DFT results

With r²SCAN+rVV10, we obtain for K5AuAs2 in P63/mmc a magnetic moment of 0.00 μB per atom.
Calculations on LuMoC2 in P63/mmc with r²SCAN yield a V/N of 11.8 A^3/atom.